compound & symmetry & functional & result \\
\hline
Ag2ZnGeTe4 & Pc & r2SCAN+rVV10 & D_calc 5.98 g/cm³; signed distance to the hull of all other phases (positive above) 3 meV per atom; cohesive energy 2.94 eV per atom \\
Nd2BeO4 & Pna21 & DFT-r2SCAN & D_calc 7.09 g/cm³; signed distance to the hull of all other phases (positive above) 21 meV per atom \\
BaBe8As2P4 & Immm & r2SCAN+rVV10 & D_calc 3.53 g/cm³; signed distance to the hull of all other phases (positive above) 28 meV per atom; cohesive energy 4.03 eV per atom \\
PbSc3Te6 & C2/m & DFT-r2SCAN & D_calc 5.47 g/cm³; signed distance to the hull of all other phases (positive above) 49 meV per atom; cohesive energy 3.98 eV per atom; DOS at EF 0.27 per eV per atom \\